First-principles data

- Mn3Rh (111) surface in Pm-3m, film 6.2 angstroms in thickness: DFT (PBEsol) (remark: doubtful) density of states within about 0.2 eV of the Fermi level 1.172 states/eV per atom, spin polarisation near the Fermi level -1.92 %, largest spin moment on one atom 1.891 μB
- TiWP2 in P-3m1, Zr substituting for W, 1 in 9: AM05 density of states within about 0.4 eV of the Fermi level 0.514 states/eV per atom
- Ca3Ag2Zn (101) surface in P4/mmm, film 13.8 angstroms in thickness: TASK density of states within about 0.2 eV of the Fermi level 0.562 states/eV per atom
- Fe6AlSi in P4/mmm: DFT (r2SCAN) lattice constant a 3.613 Å, lattice constant c 7.226 Å
- CaAlSiH (11-20) surface in P3m1, film 6.2 angstroms in thickness: DFT (r2SCAN) surface energy 1.05 J/m2
- PdCuSn4 in Fmmm, neutral palladium monovacancy, pure-element reservoirs, 24-atom supercell: PET-MAD-S 1.6 (machine-learned potential) formation energy 1.51 eV
- Ba4Mo2S5O3 in C2/m: DFT (r2SCAN) volume 21.1 Å³/atom
- TaCo3 (10-10) surface in P6_3/mmc, film 8.8 angstroms in thickness: SOGGA magnetic moment 0.57 μB/atom
- ZrNiPt7 in Fmm2: DFT (r2SCAN) density 18.23 g/cm³, mean distance to the nearest neighbour 2.742 Å, lattice constant a 3.935 Å, lattice constant b 11.90 Å, lattice constant c 11.80 Å, mean distance from Pt to its 12 nearest neighbours 2.796 Å
- Nb5Ir4Pd in P4/mmm: DFT (PBEsol) formation energy -0.50 eV/atom
- Mg4Pd5Au in P4/mmm: DFT (PBEsol) lowest optical phonon at the zone centre (negative if imaginary) 53.80 cm⁻¹
- ZnAlAsS in R3m: N12 (remark: doubtful: it includes the strain energy of another functional's geometry) formation energy -0.54 eV/atom
- TiMoN in I4_1md: WC volume 11.9 Å³/atom
- U2Ni12P7 in P-6, neutral phosphorus monovacancy (7-fold site), pure-element reservoirs, 42-atom supercell: N12 (remark: doubtful: it includes the strain energy of another functional's geometry) formation energy 3.74 eV
- LaIrAl3, slab cut parallel to the (100) plane, thickness: approx. 9 Å: rev-vdW-DF2 work function 3.94 eV
- 2H-silver nickel oxide in P6_3/mmc, neutral interstitial fluorine atom, cell size N_atoms = 32: r2SCAN+rVV10 net spin moment of the cell 9 μB